DFT results

In the lab, Ge (diamond, Fd-3m) shows a bulk modulus of 76 GPa.
Task: estimate the DFT-PBEsol result for β-tin Ge (I41/amd).
Answer: bulk modulus 80 GPa

Task: estimate the DFT-PBEsol result for Mo₂AsSb (P6̄m2).
Answer: bulk modulus 178 GPa

Q: What does DFT-PBEsol give for ZrTa3C4 (Pmmm)?
A: The bulk modulus is 317 GPa.

Task: estimate the DFT-PBEsol result for the Mg-Ag-Al compound MgAg₂Al (Fm3̄m).
Answer: bulk modulus 94 GPa